Compound	Symmetry	Case	Theory	Remark	Binding energy of the complex (positive if association is favoured) [eV]
hexagonal Ru	P6₃/mmc	Cu_Ru-B_i pair, 96-site supercell, 1.94 Å apart, sharing 2 host neighbours, B beside 5 Ru	RPBE on rescaled r2SCAN geometries	not checked against measurements	0.177